DFT results

Calculations on the TS of H3O⁺-assisted aqueous acid hydrolysis of the Sn–O bond in the Sn(OH)3–OSn(OH)3 cluster model of SnO2 (6 further explicit waters, etchant at 1 mol/L, hydrolysis; at this point: Sn-O breaks and 2 H transfers) with B3LYP-D4/C-PCM yield a length of the Sn–O bond to the leaving group of 2.494 Å and an imaginary frequency magnitude of 661 cm-1. Calculations on the first transition state for aqueous cleavage of the Sn-O bond in Sn(OH)2F-OSn(OH)3, a cluster model of SnO2, by H2O2 with its O-O bond intact (3 further explicit waters, etchant at 1 mol/L, a path on which the metal first binds the new group; at this point: Sn-O forms) with B3LYP-D4/C-PCM yield a length of the Sn–O bond to the leaving group of 2.102 Å, an imaginary frequency magnitude of 90 cm-1, a r(Sn–O, forming) of 3.226 Å and a ∠(forming bond, bond to LG) of 74 °. With B3LYP-D4/C-PCM, we obtain for the reaction intermediate for Sn–O bond cleavage by F⁻ in Sn(OH)-OSnOH (SnO cluster model) in aqueous solution (3 further explicit waters, etchant at 1 mol/L, a path on which the metal first binds the new group; at this point: with the bond whole and a new group other than water on the metal) a length of the Sn–O bond to the leaving group of 2.199 Å, a new Sn–F bond length of 2.118 Å and an entering group–reaction centre–leaving group bond angle of 88 °.